Calculated properties

A surface O atom (bonded to 2 Si, and to Mg of the adsorbate; 0.5 Å below the adsorbate-free surface's top heavy atom) beside intact adsorbed MgCp2 on dehydrated a-SiO2 (strained, exposed Si sites, 1.4 free OH nm⁻²) (areal coverage of 0.69 per square nanometer) was studied in HSE06 ΔSCF on r2SCAN+rVV10 geometries (remark: its lab check passed, but had no case like this; one small patch, and a learned potential made the glass; the surface is metastable, as it has a lower form; partly dissociated, with a bond stretched by over 18%; at best metastable, as a reacted form is lower), where its O 1s core-level binding energy (CLBE, from the surface's pre-adsorption vacuum level, aligned to one measured peak) equals 537.27 eV and its ΔBE(O 1s) vs. the substrate peak equals -0.89 eV. Within HSE06 ΔSCF on r2SCAN+rVV10 geometries, a surface O atom (bonded to 2 Hf, and to Sn of the adsorbate; 0.1 Å below the adsorbate-free surface's top heavy atom) beside reacted Sn(NMe2)4 (turned into C8H25N4Sn (with H from the slab, on Hf and O)) on hydroxylated monoclinic HfO2(001), with 7.6 bridging OH per nm² (coverage 0.95 per nm²) (remark: its lab check passed, but had no case like this; other products may be lower) is found to have an O 1s core-level binding energy (CLBE, from the surface's pre-adsorption vacuum level, aligned to one measured peak) of 535.15 eV and a ΔBE(O 1s) vs. the substrate peak of -0.16 eV.